Simulation summary

compound & case & functional & remark & result \\
\hline
silanol-terminated SiO$_{2}$(101) in the α-cristobalite structure, α$_{OH}$ = 4.9 OH/nm² (single silanols only) & reaction O-SiMe3* + O → O-SiMe2(CH2)* + OH (hydrogen abstraction by a radical; following O-H* + SiMe3(NMe2) → O-SiMe3* + HNMe2; the grafted Si is bonded to one O of the surface), surface supercell of 1.63 nm² & r2SCAN+rVV10 & - & d(O–H) at the TS (bond formed) 1.36 Å; d(C–H) at the TS (bond cleaved) 1.20 Å; lower bound on ν$_{imag}$ at the transition state 280 cm^-1 \\
hydroxylated α-Al2O3(0001), with 15.3 bridging OH per nm² & reaction O-AlMe(OiPr)* → O-AlMe(OH)* + MeCH=CH2 (alkene elimination; following O-H* + AlMe2(OiPr) → O-AlMe(OiPr)* + CH4; the grafted Al is bonded to one O and one OH of the surface), 1.37 nm² cell & r2SCAN+rVV10 & - & distance between O and H at the transition state, the shorter of two bonds the reaction forms 0.97 Å; distance between O and H at the transition state, the longer of two bonds the reaction forms 1.04 Å; d(O–C) at the TS (bond cleaved) 1.67 Å; d(C–H) at the TS (bond cleaved) 1.78 Å; d(O–H) at the TS (bond cleaved) 1.99 Å; lower bound on ν$_{imag}$ at the transition state 232 cm^-1 \\
Cu (111), bare & reaction CF3COOH → O2CCF3* + H*, supercell area of 0.88 nm² & r2SCAN+rVV10 & - & d$_{TS}$(O–H) of the bond cleaved in the reaction 1.45 Å; lower bound on ν$_{imag}$ of the transition state 1057 cm^-1; ZPE correction to the transition-state energy, relative to the separated reactants -0.22 eV \\
bare NiO(100) & etch step *OH + *OH → *O + H2O(g) (H2O forming from OH and a neighbouring OH; once the site has reacted with 2 HCl), 1.38 nm² cell & r2SCAN+rVV10 & no Hubbard U & O-H separation at the saddle point (bond formed in the reaction) 1.00 Å; r(O-H) at the TS, bond broken 1.77 Å; length of the shortest of 3 scissile O-Ni bonds in the transition-state geometry 2.07 Å; length of the longest of 3 scissile O-Ni bonds in the transition-state geometry 2.99 Å; minimum possible magnitude of the TS imaginary frequency 169 cm^-1 \\
W (110), bare & reaction EtOH → OEt* + H* (by O-H scission; EtOH = ethanol), supercell area of 1.13 nm² & r2SCAN+rVV10 & - & d$_{TS}$(O–H) of the bond cleaved in the reaction 1.18 Å; lower bound on ν$_{imag}$ of the transition state 1200 cm^-1; ZPE correction to the transition-state energy, relative to the separated reactants -0.15 eV \\